DFT results

Q: What does r2SCAN on HSE06 geometries give for B on Si's site next to S on Si's site in diamond cubic Si [Fd-3m] (charge 0, spin 1/2, about C3v symmetry, nucleus: Si with 1 S at 2.33 Å and 3 Si at 2.34 to 2.37 Å, 4.37 Å from the atom with the most spin, mean of 3 alike) (remark: probably depends on the cell's size)?
A: The spin density integrated over the atom's Voronoi cell is 0.046 electrons.

Task: estimate the HSE06 hybrid DFT result for copper substituting for silicon in 4H-SiC [P6₃mc, #186] (4H polytype, charge +1, spin 1, on the hexagonal site of Si, about C1 symmetry, nucleus: Si with 4 C at 1.87 to 1.89 Å, 1.87 Å from the atom with the most spin).
Answer: spin density integrated over the atom's Voronoi cell 0.008 electrons, s-projected spin magnetization within the atom's PAW sphere -0.002 electrons, Np↑ − Np↓ in the atom's PAW sphere -0.004 electrons and integrated d spin density inside the atomic PAW sphere 0.007 electrons

Task: estimate the HSE06 hybrid DFT result for a molybdenum interstitial defect in monoclinic HfO₂ [P2₁/c, #14] (charge +2, spin 1, about Ci symmetry, nucleus: Hf with 7 O at 2.03 to 2.23 Å, 3.83 Å from the atom with the most spin, mean of 2 alike) (remark: the ground state is unsure).
Answer: spin density integrated over the atom's Voronoi cell 0.005 electrons and integrated d spin density inside the atomic PAW sphere 0.005 electrons

Q: What does HSE06 hybrid DFT give for arsenic substituting for silicon in β-Si₃N₄ (charge -2, spin 1/2, about C1 symmetry, nucleus: Si with 4 N at 1.70 to 1.75 Å, 2.7 Å from the atom with the most spin) (remark: this charge is never the stable one)?
A: The spin density integrated over the atom's Voronoi cell is 0.033 electrons, the s-projected spin magnetization within the atom's PAW sphere is 0.001 electrons, the Np↑ − Np↓ in the atom's PAW sphere is 0.002 electrons and the integrated d spin density inside the atomic PAW sphere is 0.008 electrons.

Task: estimate the PBEsol on HSE06 geometries result for Cu on Si's site in α-quartz SiO2 [P3221] (charge -2, spin 1/2, about C2 symmetry, nucleus: Si with 4 O at 1.56 to 1.65 Å, 3.12 Å from the atom with the most spin, mean of 2 alike).
Answer: spin density integrated over the atom's Voronoi cell 0.005 electrons

Task: estimate the PBEsol on HSE06 geometries result for interstitial N in HfZrO4 [Pc] (polar orthorhombic phase, Hf and Zr in alternate (001) planes, charge -2, spin 1/2, about C1 symmetry, nucleus: Hf with 7 O at 2.06 to 2.35 Å and 1 N at 2.46 Å, 2.46 Å from the atom with the most spin) (remark: this charge is never the stable one).
Answer: spin density integrated over the atom's Voronoi cell 0.036 electrons

Q: What does HSE06 hybrid DFT give for copper substituting for zirconium in monoclinic ZrO₂ (charge +2, spin 3/2, about C1 symmetry, nucleus: Zr with 7 O at 2.04 to 2.36 Å, 2.36 Å from the atom with the most spin) (remark: a lower, rearranged state exists; the ground state is unsure)?
A: The spin density integrated over the atom's Voronoi cell is -0.016 electrons, the s-projected spin magnetization within the atom's PAW sphere is -0.004 electrons, the Np↑ − Np↓ in the atom's PAW sphere is -0.001 electrons and the integrated d spin density inside the atomic PAW sphere is -0.013 electrons.

Q: What does PBEsol on HSE06 geometries give for a vacancy of P in zinc-blende GaP [F-43m] (charge 0, spin 1/2, about Cs symmetry, nucleus: P with 4 Ga at 2.35 to 2.39 Å, 4.54 Å from the atom with the most spin, mean of 2 alike) (remark: this charge is never the stable one)?
A: The spin density integrated over the atom's Voronoi cell is 0.025 electrons.

Task: estimate the HSE06 hybrid DFT result for a phosphorus self-interstitial in InP (charge 0, spin 1/2, about Cs symmetry, nucleus: P with 4 In at 2.53 to 2.56 Å, 4.93 Å from the atom with the most spin, mean of 2 alike).
Answer: spin density integrated over the atom's Voronoi cell 0.027 electrons, s-projected spin magnetization within the atom's PAW sphere 0.003 electrons and Np↑ − Np↓ in the atom's PAW sphere 0.014 electrons